Calculated properties

clean (0001) surface of ruthenium, reaction [C8H17S]* + Ru(tmm)(CO)3 → [C8H17S]Ru(tmm)(CO)2* + CO (Ru(tmm)(CO)3 = tricarbonyl(trimethylenemethane)ruthenium) at a full inhibitor layer of 1-octanethiol (bound by OctSH → C8H17S* + ½ H2; 5.7 per nm²), 1.57 nm² cell by rev-vdW-DF2//r2SCAN+rVV10 (remark: not checked against measurements; from a constrained structure, not a true saddle) -> transition-state energy (relative to the separated reactants) 3.52 eV, activation barrier (from the adsorbed state) 3.78 eV
clean (111) surface of copper, reaction Si(NCO)4 → Si(NCO)3* + NCO* at a full inhibitor layer of butanethiol (bound by BuSH → C4H9S* + ½ H2; 6.1 per nm²), 1.48 nm² cell by rev-vdW-DF2//r2SCAN+rVV10 (remark: not checked against measurements; from a constrained structure, not a true saddle; includes a rearrangement of the surface; the inhibitors move aside, over an unknown barrier) -> transition-state energy (relative to the separated reactants) 5.63 eV, activation barrier (from the adsorbed state) 5.99 eV, shift of the transition-state energy by the inhibitor (inhibited less uninhibited surface, each at its best site) 5.04 eV
amorphous HfO2 with 6.7 OH per nm², reaction O-H* + HfCl4 → O-HfCl3* + HCl at a full inhibitor layer of p-toluidine (bound by toluidine + OH* → C7H8N* + H2O; 4.2 per nm²), 1.19 nm² cell by optB88-vdW//r2SCAN+rVV10 (remark: not checked against measurements; an unconfirmed saddle; one patch of a glass that a learned potential made; other bonds change too) -> transition-state energy (relative to the separated reactants) 1.45 eV, activation barrier (from the adsorbed state) 1.98 eV, shift of the transition-state energy by the inhibitor (inhibited less uninhibited surface, each at its best site) 2.94 eV
clean (110) surface of tungsten, reaction MoCl5 → MoCl5* (between the inhibitors) at a full inhibitor layer of CF3C2H4SH (bound by CF3C2H4SH → C3H4SF3* + ½ H2; 6.1 per nm²), less one molecule per cell,, 1.48 nm² cell by r2SCAN+rVV10 (remark: not checked against measurements; the inhibitors move aside, over an unknown barrier; the reference layer relaxed to a lower form; the top may be a constrained point on the way into the layer) -> transition-state energy (relative to the separated reactants) 0.61 eV, activation barrier (from the adsorbed state) 1.18 eV
a-SiO₂ slab with 4.1 surface OH per nm², reaction O-H* + Mo(MeCp)(CO)2(NO) → O-Mo(CO)2(NO)* + MeCpH (Mo(MeCp)(CO)2(NO) = dicarbonyl(methylcyclopentadienyl)(nitrosyl)molybdenum) at a full inhibitor layer of bis(dimethylamino)dimethylsilane (bound by SiMe2(NMe2)2 + H* → SiC4H12N* + C2H7N; 2.1 per nm²), 1.45 nm² cell by rev-vdW-DF2//r2SCAN+rVV10 (remark: not checked against measurements; from a constrained structure, not a true saddle; one patch of a glass that a learned potential made; the slab has a lower form) -> transition-state energy (relative to the separated reactants) 1.30 eV, activation barrier (from the adsorbed state) 2.01 eV, shift of the transition-state energy by the inhibitor (inhibited less uninhibited surface, each at its best site) 0.52 eV
clean TiN(100) surface, reaction [C6H5O3P]H* + MoCl5 → [C6H5O3P]MoCl4* + HCl at a full inhibitor layer of phenylphosphonic acid (bound by PhPO3H2 → PC6H6O3* + ½ H2; 4.5 per nm²), 1.78 nm² cell by rev-vdW-DF2//r2SCAN+rVV10 (remark: not checked against measurements; from a constrained structure, not a true saddle) -> transition-state energy (relative to the separated reactants) 2.12 eV